Simulation summary

NH₃ on clean Pt(111), not dissociated, surface concentration 0.94E14 cm-2 by vdW-DF2 → length of the shortest adsorbate-to-surface N-Pt bond 2.21 Å